Calculated properties

compound	case	method	remark	result
β-Si3N4(0001) with 6.0 Cl and 6.0 NH per nm²	MoF6 adsorbed, 1.50 nm² cell, gas at 10 Pa	transition-state theory on HSE06-D3(BJ)//r2SCAN+rVV10	not checked against measurements	log10 of the equilibrium fractional coverage by the intact molecule, ignoring reactions (250 °C) -9.3
clean Mo(110)	MoCl5 adsorbed on a full inhibitor layer of phenylphosphonic acid (bound by PhPO3H2 → PC6H6O3* + ½ H2; 2.0 per nm²), less one molecule per cell,, at a gas pressure of 10 Pa, in a 1.54 nm² simulation cell	transition-state theory on optB88-vdW//r2SCAN+rVV10	not checked against measurements; with estimated vibrations	log10 of the equilibrium fractional coverage by the intact molecule, ignoring reactions (400 °C) 0.0
clean Ru(0001)	reaction HfCp(NMe2)3 → C11H22HfN3* + H* (by C-H scission; HfCp(NMe2)3 = (cyclopentadienyl)tris(dimethylamido)hafnium) at a full inhibitor layer of butyl(dimethylamino)dimethylsilane (bound by SiMe2(nBu)(NMe2) → SiC8H20N* + ½ H2; 1.9 per nm²), at a gas pressure of 10 Pa, in a 1.57 nm² simulation cell	transition-state theory on optB88-vdW//r2SCAN+rVV10	not checked against measurements; a product has no bond to the surface, and might desorb; assumes that the H is carried off; the inhibitors move aside, over an unknown barrier; with estimated vibrations	log10 of the net rate per site in s⁻¹, ignoring competing reactions (150 °C) -9.4; log10 of the net rate per site in s⁻¹, ignoring competing reactions (250 °C) -8.9; log10 of the net rate per site in s⁻¹, ignoring competing reactions (350 °C) -8.6
(2×1) oxygen-covered W(110) surface (½ ML in threefold sites)	reaction Ru(EtCp)2 → C14H17Ru* + H* (by C-H scission, on the surface's metal atoms; Ru(EtCp)2 = bis(ethylcyclopentadienyl)ruthenium) at a full inhibitor layer of aniline (bound by aniline → C6H6N* + ½ H2; 3.5 per nm²), at a gas pressure of 10 Pa, in a 1.70 nm² simulation cell	transition-state theory on r2SCAN+rVV10	not checked against measurements; an unconfirmed saddle; the inhibitors move aside, over an unknown barrier; with estimated vibrations	Arrhenius activation energy of the reaction from the adsorbed state (250 °C) 2.30 eV; log10 of the prefactor of the reaction from the adsorbed state in s⁻¹ (250 °C) 13.5; log10 of the rate constant of the reaction from the adsorbed state in s⁻¹ (250 °C) -8.7; log10 of the reverse rate constant in s⁻¹ (250 °C) 10.9; log10 of the reaction probability per collision (250 °C) -22.6
monoclinic ZrO2(-111), hydroxylated (4.5 bridging OH per nm²)	reaction [C4H9S]* + MoO2Cl2 → Cl* + [C4H9S]MoO2Cl* at a full inhibitor layer of butanethiol (bound by BuSH + OH* → C4H9S* + H2O; 3.0 per nm²), at a gas pressure of 10 Pa, in a 1.33 nm² simulation cell	transition-state theory on rev-vdW-DF2//r2SCAN+rVV10	not checked against measurements; from a constrained structure, not a true saddle; in the adsorbed product the ligand only bridges to the surface; no saddle was found; the product can fall back, so it assumes a further step that takes 1 s; with estimated vibrations	log10 of the net rate per site in s⁻¹, ignoring competing reactions (250 °C) 1.6; log10 of the net rate per site in s⁻¹, ignoring competing reactions (400 °C) -0.1; log10 of the net rate per site in s⁻¹, ignoring competing reactions (550 °C) -2.7
SiOCH model surface of methylated a-SiO2 (2.8 Si-CH3/nm², 1.4 OH/nm²)	hydridodimethylaluminium adsorbed on a full inhibitor layer of (dimethylamino)trimethylsilane (bound by SiMe3(NMe2) + H* → SiC3H9* + C2H7N; 0.7 per nm²), A = 1.45 nm² per cell	optB88-vdW//r2SCAN+rVV10	not checked against measurements; one patch of a glass that a learned potential made; the slab may have a lower form	molecular adsorption energy (negative if bound) -0.92 eV
NiAl(110) (clean surface)	MoF6 adsorbed, A = 0.92 nm² per cell	transition-state theory on rev-vdW-DF2//r2SCAN+rVV10	not checked against measurements; the adsorbed molecule has a nearly broken bond	Arrhenius activation energy of molecular desorption (250 °C) 2.48 eV; log10 of the rate constant of molecular desorption in s⁻¹ (150 °C) -12.4; log10 of the rate constant of molecular desorption in s⁻¹ (250 °C) -6.8; log10 of the rate constant of molecular desorption in s⁻¹ (350 °C) -3.0; log10 of the rate constant of molecular desorption in s⁻¹ (450 °C) -0.2
clean C54-TiSi2(001) surface	reaction Hf(NMe2)4 → C8H23HfN4* + H* (by C-H scission; Hf(NMe2)4 = tetrakis(dimethylamido)hafnium) at a full inhibitor layer of butanethiol (bound by BuSH → C4H9S* + H*; 5.1 per nm²), less one molecule per cell,, at a gas pressure of 10 Pa, in a 1.57 nm² simulation cell	transition-state theory on optB88-vdW//r2SCAN+rVV10	not checked against measurements; an unconfirmed saddle; the slab has a lower form; with estimated vibrations	log10 of the rate constant of the reaction from the adsorbed state in s⁻¹ (250 °C) -11.7
amorphous HfO2 with 6.7×10¹⁴ OH/cm²	reaction O-H* + Hf(NMe2)4 → O-Hf(NMe2)3* + HNMe2 (Hf(NMe2)4 = tetrakis(dimethylamido)hafnium) at a full inhibitor layer of octylphosphonic acid (bound by OctPO3H2 + OH* → PC8H17O3* + H* + H2O; 5.0 per nm²), less one molecule per cell,, A = 1.19 nm² per cell	r2SCAN+rVV10	not checked against measurements; from a constrained structure, not a true saddle; one patch of a glass that a learned potential made; the reference layer relaxed to a lower form	transition-state energy (relative to the separated reactants) 4.64 eV; activation barrier (from the adsorbed state) 5.37 eV; shift of the transition-state energy by the inhibitor (inhibited less uninhibited surface, each at its best site) 6.69 eV
wurtzite CoO(0001) with 5.7 bridging OH per nm² (a model of cobalt's native oxide)	reaction O-H* + Hf(NO3)4 → O-Hf(NO3)3* + HNO3, 1.40 nm² cell	HSE06-D3(BJ)//r2SCAN+rVV10	r2SCAN+rVV10 missed its lab check on barriers; a lower path may exist	transition-state energy (relative to the separated reactants) -1.33 eV
bare TaN(100), cubic phase, distorted	reaction [C2H5O]* + HfCl4 → Cl* + [C2H5O]HfCl3 at a full inhibitor layer of ethanol (bound by EtOH → C2H5O* + ½ H2; 7.8 per nm²), less one molecule per cell,, at a gas pressure of 10 Pa, in a 1.54 nm² simulation cell	transition-state theory on r2SCAN+rVV10	not checked against measurements; a higher saddle may lie on the way; an unconfirmed saddle; in the adsorbed product the ligand only bridges to the surface; its electronic state is in doubt; the ideal slab's distortion is peculiar to this cell; with estimated vibrations	log10 of the net rate per site in s⁻¹, ignoring competing reactions (150 °C) -27.2; log10 of the net rate per site in s⁻¹, ignoring competing reactions (250 °C) -22.2; log10 of the net rate per site in s⁻¹, ignoring competing reactions (350 °C) -18.8
TiN(111) ending in a complete oxygen layer at the would-be nitrogen sites, with every third O atom bonded to H	reaction Mo(C6H6)2 → Mo(C6H6)* + C6H6, at a gas pressure of 10 Pa, in a 0.93 nm² simulation cell	transition-state theory on r2SCAN+rVV10	not checked against measurements; a structure isn't fully relaxed	Arrhenius activation energy of desorption of the gaseous product (250 °C) 0.35 eV; log10 of the prefactor of desorption of the gaseous product in s⁻¹ (250 °C) 15.8; log10 of the rate constant of desorption of the gaseous product in s⁻¹ (250 °C) 12.4
OH-terminated a-MoO3 (4.1 OH/nm²) as a model for molybdenum native oxide	reaction Ru(EtCp)2 → C14H17Ru* + H* (by C-H scission; Ru(EtCp)2 = bis(ethylcyclopentadienyl)ruthenium) at a full inhibitor layer of pyridine (bound by pyridine → C5H4N* + H*; 2.0 per nm²), less one molecule per cell,, at a gas pressure of 10 Pa, in a 1.46 nm² simulation cell	transition-state theory on r2SCAN+rVV10	not checked against measurements; an unconfirmed saddle; its electronic state is in doubt; one patch of a glass that a learned potential made; the product can fall back, so it assumes a further step that takes 1 s; with estimated vibrations	log10 of the net rate per site in s⁻¹, ignoring competing reactions (150 °C) -19.8; log10 of the net rate per site in s⁻¹, ignoring competing reactions (250 °C) -18.7; log10 of the net rate per site in s⁻¹, ignoring competing reactions (350 °C) -17.9
clean Cu(111)	reaction Ru(tmm)(CO)3 → Ru(tmm)(CO)2* + CO* (Ru(tmm)(CO)3 = tricarbonyl(trimethylenemethane)ruthenium) at a full inhibitor layer of (dimethylamino)dimethyl(octyl)silane (bound by SiMe2(nOct)(NMe2) → SiC12H28N* + ½ H2; 1.3 per nm²), less one molecule per cell,, A = 1.48 nm² per cell	r2SCAN+rVV10	-	Bader charge of the reacting Cu atom at the transition state 0.14 e; Bader charge of the reacting Ru atom at the transition state 0.61 e; Bader charge of the reacting C atom at the transition state 0.71 e
Si(100)(2×1) saturated with one OH/H pair per dimer (all OH on one side of the row)	reaction O-[C3H9Si]* + HfCl4 → O-HfCl3* + [C3H9Si]Cl at a full inhibitor layer of (dimethylamino)trimethylsilane (bound by SiMe3(NMe2) + H* → SiC3H9* + C2H7N; 3.4 per nm²), less one molecule per cell,, at a gas pressure of 10 Pa, in a 1.18 nm² simulation cell	transition-state theory on HSE06-D3(BJ)//r2SCAN+rVV10	not checked against measurements; with estimated vibrations	log10 of the rate constant of the reaction from the adsorbed state in s⁻¹ (250 °C) -8.4
a-Si2N2O surface with 1.7 NH2 nm⁻², 3.4 OH nm⁻² and 3.4 NH nm⁻²	reaction O-[C3H9Si]* + Ru(EtCp)2 → O-Ru(EtCp)* + [C3H9Si]EtCp (Ru(EtCp)2 = bis(ethylcyclopentadienyl)ruthenium) at a full inhibitor layer of (dimethylamino)trimethylsilane (bound by SiMe3(NMe2) + H* → SiC3H9* + C2H7N; 2.5 per nm²), less one molecule per cell,, A = 1.18 nm² per cell	rev-vdW-DF2//r2SCAN+rVV10	not checked against measurements; its edge-sharing tetrahedra may be unusually reactive; one patch of a glass that a learned potential made; the slab has a lower form	reaction energy (from the separated reactants to the adsorbed products) 3.06 eV; reaction energy (from the separated reactants to the separated products) 3.37 eV
amorphous Al2O3 with 7.2×10¹⁴ OH/cm²	bis(acetylacetonato)dioxomolybdenum adsorbed on a full inhibitor layer of aniline (bound by aniline + OH* → C6H6N* + H2O; 4.5 per nm²), A = 1.11 nm² per cell	transition-state theory on HSE06-D3(BJ)//r2SCAN+rVV10	not checked against measurements; crowded by its periodic images; one patch of a glass that a learned potential made; the slab has a lower form; with estimated vibrations	Arrhenius activation energy of molecular desorption (250 °C) 0.80 eV; log10 of the rate constant of molecular desorption in s⁻¹ (150 °C) 9.0; log10 of the rate constant of molecular desorption in s⁻¹ (250 °C) 10.9; log10 of the rate constant of molecular desorption in s⁻¹ (350 °C) 12.1
Ge(100)-(2×1):H with one H per dimer atom	reaction Ge-H* + MoF6 → Ge-F* + MoHF5, at a gas pressure of 10 Pa, in a 1.28 nm² simulation cell	transition-state theory on optB88-vdW//r2SCAN+rVV10	r2SCAN+rVV10 missed its lab check on sticking probabilities; a higher saddle may lie on the way; the path was followed in a higher electronic state	log10 of the reverse rate constant in s⁻¹ (250 °C) 11.4; log10 of the reaction probability per collision (250 °C) -7.6
4H-SiC(0001) with 1 ML of H (one atop each surface Si)	reaction Ru(tmm)(CO)3 → Ru(tmm)(CO)2* + CO (Ru(tmm)(CO)3 = tricarbonyl(trimethylenemethane)ruthenium), A = 0.98 nm² per cell	ωB97M-V//r2SCAN+rVV10	r2SCAN+rVV10 missed its lab check on barriers; on the hexagonally stacked one of this polytype's two terraces	activation barrier (from the adsorbed state) 2.08 eV; transition-state energy (relative to the separated reactants) 1.66 eV
AlN(0001), with NH2 on three in four of the top Al atoms and NH3 on the rest, carrying the product of N-H* + RuCp2 → N-Ru(C5H5)* + CpH	reaction Ru(C5H5)* + H2 → RuH* + CpH, A = 1.00 nm² per cell	r2SCAN+rVV10	not checked against measurements; a structure isn't fully relaxed; an approximate top, which may be no true saddle; the polar slab has an unscreened field; the reference surface relaxed to a lower form; the saddle covers only part of the step	activation barrier (from the adsorbed state) 1.65 eV; transition-state energy (relative to the separated reactants) 1.58 eV
Si0.5Ge0.5(100), with OH on each dimer's Si and H on its Ge, on alternate sides of the row	MoO2Cl2 adsorbed on a full inhibitor layer of (dimethylamino)trimethylsilane (bound by SiMe3(NMe2) + H* → SiC3H9* + C2H7N; 3.3 per nm²), 1.22 nm² cell	optB88-vdW//r2SCAN+rVV10	not checked against measurements; one random arrangement of the alloy	molecular adsorption energy (negative if bound) -0.54 eV